Computed values

Task: estimate the DFT (r2SCAN) result for Cd(H2PO2)2 in C2/c.
Answer: r2SCAN-calculated ε_inf 2.75

Task: estimate the DFT (r2SCAN) result for Tl₃NbS₄ in I4̄3m.
Answer: r2SCAN-calculated ε_inf 6.41

Task: estimate the DFT (r2SCAN) result for CdGa4As4S in R3m.
Answer: r2SCAN-calculated ε_inf 10.18

Task: estimate the DFT (r2SCAN) result for MgTe in F4̄3m.
Answer: r2SCAN-calculated ε_inf 4.96

Task: estimate the DFT (r2SCAN) result for AlGeP in P3m1.
Answer: r2SCAN-calculated ε_inf 9.79

Task: estimate the DFT (r2SCAN) result for Tl₂TiO₃ in Pnma.
Answer: r2SCAN-calculated ε_inf 5.13

Task: estimate the DFT (r2SCAN) result for Y₃AlO₆ in Cmc2₁.
Answer: r2SCAN-calculated ε_inf 3.68

Task: estimate the DFT (r2SCAN) result for Zn2TaN3 in Cmc21.
Answer: r2SCAN-calculated ε_inf 6.37